First-principles data

Crystal, System, Theory, Remark, Result
polar orthorhombic Hf0.25Zr0.75O2 (space group 29) with a cation-site Ce fraction of 6.25%, "σ = 0, single SQS configuration, Zr23Hf7Ce2O64", r²SCAN+rVV10, -, density 7.060 g/cm³; effective polar phonon frequency 299 cm-1
Y-doped tetragonal (P42/nmc) HfO2 with Y on 12.5% of cation sites and compensating vacancies on 3.12% of O sites, "on a (111) polar-phase template at 0% epitaxial strain, in its own energetically favored orientation, one Hf28Y4O62 quasirandom configuration", r²SCAN+rVV10, "the tetragonal cell is distorted, and is tetragonal only on average", density 9.828 g/cm³; effective polar phonon frequency 238 cm-1
P21/c monoclinic phase of HfO2 with Sc dopants at 12.5% of cation sites and charge-neutralizing O vacancies at 3.12% of sites, "on a (111) polar-phase template at +2% epitaxial strain, in its own energetically favored orientation, one Hf28Sc4O62 quasirandom configuration", r²SCAN+rVV10, -, density 9.622 g/cm³; effective polar phonon frequency 339 cm-1
"(C, O)-codoped wurtzite Al0.75Sc0.25N (4.17% and 4.17% of anion sites, respectively)", "σ = 0, single SQS configuration, Al36Sc12C2N44O2", r²SCAN+rVV10, -, density 3.364 g/cm³; effective polar phonon frequency (perpendicular to c) 625 cm-1; effective polar phonon frequency (along c) 467 cm-1